According to HSE06, Hf4ZrTiN4 [P2/m] has a volume of 13.5 Å³/atom. According to rVV10, trigonal Pt2S2Te4Zr [P3m1, #156] (+2.25% isotropic strain within the (0001) plane) has a lowest optical phonon at the zone centre (negative if imaginary) of 24.90 cm⁻¹.